Computed values

Cs₂Tl₃F₅ (C2/m) was studied in r2SCAN, where its electrons per atom (filled shells, F 2p) equals 5.7 and its band centre from the valence band top (filled shells, F 2p) equals -2.33 eV.
BiZrO₄ (P1̄) was studied in r2SCAN, where its electrons per atom (filled shells, O 2p) equals 4.9 and its band centre from the valence band top (filled shells, O 2p) equals -2.59 eV.
Within r2SCAN+rVV10, K₂ReBr₂Cl₄ (C2/m) is found to have an electrons per atom (filled shells, Cl 3p) of 5.5 and a band centre from the valence band top (filled shells, Cl 3p) of -2.90 eV.
Within r2SCAN, D023 Pd₃Tl is found to have an electrons per atom (filled shells, Pd 4d) of 9.4, a band centre from the Fermi level (filled shells, Pd 4d) of -2.33 eV, an electrons per atom (filled shells, Tl 6s) of 1.3, a band centre from the Fermi level (filled shells, Tl 6s) of -7.01 eV, an electrons per atom (filled shells, Tl 6p) of 1.8 and a band centre from the Fermi level (filled shells, Tl 6p) of -3.45 eV.
Cm4Se7S (P1) was studied in r2SCAN, where its electrons per atom (filled shells, Cm 6d) equals 1.9, its electrons per atom (filled shells, Cm 5f) equals 7.1, its band centre from the valence band top (filled shells, Cm 5f) equals -3.74 eV, its electrons per atom (filled shells, Se 4p) equals 4.4, its band centre from the valence band top (filled shells, Se 4p) equals -3.28 eV and its electrons per atom (filled shells, S 3p) equals 4.7.
Within r2SCAN+rVV10, Rb₂PbTh₂Te₆ (C2/m) is found to have an electrons per atom (filled shells, Th 5f) of 0.6, a band centre from the valence band top (filled shells, Th 5f) of -0.69 eV, an electrons per atom (filled shells, Te 5s) of 1.7, a band centre from the valence band top (filled shells, Te 5s) of -9.74 eV, an electrons per atom (filled shells, Te 5p) of 4.6 and a band centre from the valence band top (filled shells, Te 5p) of -1.28 eV.
K₃Ag₃As₂ (R3̄m) was studied in r2SCAN+rVV10, where its electrons per atom (filled shells, As 4p) equals 4.4 and its band centre from the valence band top (filled shells, As 4p) equals -1.43 eV.
ordered LaRh₂Sn₀.₅Ge₁.₅ (P4̄m2) was studied in r2SCAN, where its electrons per atom (filled shells, La 5d) equals 2.0, its band centre from the Fermi level (filled shells, La 5d) equals -2.63 eV, its electrons per atom (filled shells, La 4f) equals 0.2, its band centre from the Fermi level (filled shells, La 4f) equals -1.84 eV, its electrons per atom (filled shells, Rh 4d) equals 8.4 and its band centre from the Fermi level (filled shells, Rh 4d) equals -2.70 eV.
Within r2SCAN+U, CsFe₃(SeO₃)₂F₆ (P3̄m1) is found to have an electrons per atom (filled shells, O 2p) of 4.9, a band centre from the valence band top (filled shells, O 2p) of -2.33 eV, an electrons per atom (filled shells, F 2p) of 5.7 and a band centre from the valence band top (filled shells, F 2p) of -3.49 eV.
PdSnSe (Pca2₁) was studied in r2SCAN, where its electrons per atom (filled shells, Pd 4d) equals 9.1, its band centre from the Fermi level (filled shells, Pd 4d) equals -3.35 eV, its electrons per atom (filled shells, Sn 5s) equals 1.5, its band centre from the Fermi level (filled shells, Sn 5s) equals -7.06 eV, its electrons per atom (filled shells, Sn 5p) equals 2.2 and its band centre from the Fermi level (filled shells, Sn 5p) equals -3.15 eV.
Rb₂HgHfI₆ (R3̄) was studied in r2SCAN+rVV10, where its electrons per atom (filled shells, Rb 4p) equals 6.0, its band centre from the valence band top (filled shells, Rb 4p) equals -11.01 eV, its electrons per atom (filled shells, Hg 5d) equals 10, its band centre from the valence band top (filled shells, Hg 5d) equals -5.01 eV, its electrons per atom (filled shells, Hf 5d) equals 2.6 and its electrons per atom (filled shells, I 5p) equals 5.4.
Rb₂NaAlAs₂ (Ibam) was studied in r2SCAN+rVV10, where its electrons per atom (filled shells, Rb 4p) equals 6.0, its band centre from the valence band top (filled shells, Rb 4p) equals -12.01 eV, its electrons per atom (filled shells, Al 3p) equals 1.9, its electrons per atom (filled shells, As 4s) equals 1.6, its band centre from the valence band top (filled shells, As 4s) equals -9.62 eV and its electrons per atom (filled shells, As 4p) equals 4.4.
Hf₂ON₂ (P1) was studied in r2SCAN, where its electrons per atom (filled shells, Hf 5d) equals 1.9, its band centre from the valence band top (filled shells, Hf 5d) equals -3.32 eV, its electrons per atom (filled shells, O 2p) equals 5.0, its band centre from the valence band top (filled shells, O 2p) equals -4.08 eV, its electrons per atom (filled shells, N 2p) equals 4.2 and its band centre from the valence band top (filled shells, N 2p) equals -2.17 eV.
Mg3Ag12Ga (P4/mmm) was studied in r2SCAN, where its electrons per atom (filled shells, Ag 4d) equals 9.9, its band centre from the Fermi level (filled shells, Ag 4d) equals -5.11 eV, its electrons per atom (filled shells, Ga 4s) equals 1.5, its band centre from the Fermi level (filled shells, Ga 4s) equals -6.32 eV, its electrons per atom (filled shells, Ga 4p) equals 2.7 and its band centre from the Fermi level (filled shells, Ga 4p) equals -3.24 eV.
Within r2SCAN, Cu5Te6 (C2/m) is found to have an electrons per atom (filled shells, Cu 3d) of 9.7, a band centre from the Fermi level (filled shells, Cu 3d) of -3.12 eV, an electrons per atom (filled shells, Te 5s) of 1.9, a band centre from the Fermi level (filled shells, Te 5s) of -11.52 eV, an electrons per atom (filled shells, Te 5p) of 4.4 and a band centre from the Fermi level (filled shells, Te 5p) of -3.19 eV.
Within r2SCAN, Ba₂BiCmO₆ (P2₁/c) is found to have an electrons per atom (filled shells, Ba 5p) of 5.9, a band centre from the valence band top (filled shells, Ba 5p) of -11.89 eV, an electrons per atom (filled shells, Bi 6s) of 1.0, a band centre from the valence band top (filled shells, Bi 6s) of -9.41 eV, an electrons per atom (filled shells, Bi 6p) of 1.1 and a band centre from the valence band top (filled shells, Bi 6p) of -4.81 eV.
Within r2SCAN, AgRuVO₆ (C2/c) is found to have an electrons per atom (filled shells, Ag 4d) of 9.4, a band centre from the valence band top (filled shells, Ag 4d) of -2.96 eV, an electrons per atom (filled shells, Ru 4d) of 5.5, a band centre from the valence band top (filled shells, Ru 4d) of -4.57 eV, an electrons per atom (filled shells, V 3d) of 2.9 and a band centre from the valence band top (filled shells, V 3d) of -4.32 eV.
Sr₃Rh₄Si₄ (Immm) was studied in r2SCAN, where its electrons per atom (filled shells, Rh 4d) equals 8.6, its band centre from the Fermi level (filled shells, Rh 4d) equals -2.71 eV, its electrons per atom (filled shells, Si 3p) equals 3.0 and its band centre from the Fermi level (filled shells, Si 3p) equals -3.10 eV.
C₈H₂₄MnN₂Se₁₀Sn₄ (I4̄) was studied in r2SCAN+rVV10, where its electrons per atom (filled shells, Se 4p) equals 4.6 and its band centre from the valence band top (filled shells, Se 4p) equals -2.27 eV.
Within r2SCAN, Fe₆GaB₂ (Immm) is found to have an electrons per atom (filled shells, B 2p) of 2.8 and a band centre from the Fermi level (filled shells, B 2p) of -4.98 eV.
Y3MgIn3Te8 (R-3m) was studied in r2SCAN+rVV10, where its electrons per atom (filled shells, Te 5p) equals 4.6 and its band centre from the Fermi level (filled shells, Te 5p) equals -2.39 eV.
Cr₃B₄ (Immm) was studied in r2SCAN, where its electrons per atom (filled shells, Cr 3d) equals 5.1, its band centre from the Fermi level (filled shells, Cr 3d) equals -2.71 eV, its electrons per atom (filled shells, B 2p) equals 2.6 and its band centre from the Fermi level (filled shells, B 2p) equals -5.51 eV.
Within r2SCAN, Ta₂ZnC (P6₃/mmc) is found to have an electrons per atom (filled shells, Ta 5d) of 4.0, a band centre from the Fermi level (filled shells, Ta 5d) of -3.26 eV, an electrons per atom (filled shells, Zn 3d) of 9.9, a band centre from the Fermi level (filled shells, Zn 3d) of -6.99 eV, an electrons per atom (filled shells, C 2p) of 3.3 and a band centre from the Fermi level (filled shells, C 2p) of -5.16 eV.
Within r2SCAN, CuAu₅ (Amm2) is found to have an electrons per atom (filled shells, Cu 3d) of 9.8, a band centre from the Fermi level (filled shells, Cu 3d) of -2.28 eV, an electrons per atom (filled shells, Au 5d) of 9.8 and a band centre from the Fermi level (filled shells, Au 5d) of -4.39 eV.
Ca₂PdAu₆ (P3̄m1) was studied in r2SCAN, where its electrons per atom (filled shells, Pd 4d) equals 9.5, its band centre from the Fermi level (filled shells, Pd 4d) equals -2.66 eV, its electrons per atom (filled shells, Au 5d) equals 9.8 and its band centre from the Fermi level (filled shells, Au 5d) equals -4.63 eV.
Within r2SCAN, Ti2MnRh (P4/mmm) is found to have an electrons per atom (filled shells, Ti 3d) of 2.8, a band centre from the Fermi level (filled shells, Ti 3d) of -2.36 eV, an electrons per atom (filled shells, Mn 3d) of 6.0, a band centre from the Fermi level (filled shells, Mn 3d) of -1.64 eV, an electrons per atom (filled shells, Rh 4d) of 8.3 and a band centre from the Fermi level (filled shells, Rh 4d) of -3.56 eV.
Within r2SCAN+rVV10, C₆H₂BrF₃ (Pc) is found to have an electrons per atom (filled shells, F 2p) of 5.3 and a band centre from the valence band top (filled shells, F 2p) of -5.88 eV.
ThIrSi3 (I4mm) was studied in r2SCAN, where its electrons per atom (filled shells, Th 6d) equals 2.8, its band centre from the Fermi level (filled shells, Th 6d) equals -3.93 eV, its electrons per atom (filled shells, Th 5f) equals 0.7, its band centre from the Fermi level (filled shells, Th 5f) equals -2.15 eV, its electrons per atom (filled shells, Ir 5d) equals 8.1 and its band centre from the Fermi level (filled shells, Ir 5d) equals -4.11 eV.
Sc₂CuN (Cmcm) was studied in r2SCAN, where its electrons per atom (filled shells, Sc 3d) equals 1.7, its band centre from the Fermi level (filled shells, Sc 3d) equals -2.44 eV, its electrons per atom (filled shells, Cu 3d) equals 9.7, its band centre from the Fermi level (filled shells, Cu 3d) equals -3.12 eV, its electrons per atom (filled shells, N 2p) equals 4.2 and its band centre from the Fermi level (filled shells, N 2p) equals -3.95 eV.
Within r2SCAN, Y₂Ir₃PdGe₄ (P4̄m2) is found to have an electrons per atom (filled shells, Y 4d) of 2.0, a band centre from the Fermi level (filled shells, Y 4d) of -2.74 eV, an electrons per atom (filled shells, Ir 5d) of 8.1, a band centre from the Fermi level (filled shells, Ir 5d) of -3.16 eV, an electrons per atom (filled shells, Pd 4d) of 9.2 and a band centre from the Fermi level (filled shells, Pd 4d) of -3.93 eV.
CdH₂SBr₂ (Cmc2₁) was studied in r2SCAN+rVV10, where its electrons per atom (filled shells, Cd 4d) equals 10, its band centre from the valence band top (filled shells, Cd 4d) equals -7.28 eV, its electrons per atom (filled shells, H 1s) equals 0.6, its band centre from the valence band top (filled shells, H 1s) equals -5.39 eV, its electrons per atom (filled shells, S 3p) equals 4.4 and its band centre from the valence band top (filled shells, S 3p) equals -3.50 eV.
Within r2SCAN, Ti₂Cr₃Co (R3̄m) is found to have an electrons per atom (filled shells, Ti 3d) of 2.8, a band centre from the Fermi level (filled shells, Ti 3d) of -1.64 eV, an electrons per atom (filled shells, Cr 3d) of 5.2, a band centre from the Fermi level (filled shells, Cr 3d) of -2.02 eV, an electrons per atom (filled shells, Co 3d) of 7.8 and a band centre from the Fermi level (filled shells, Co 3d) of -2.46 eV.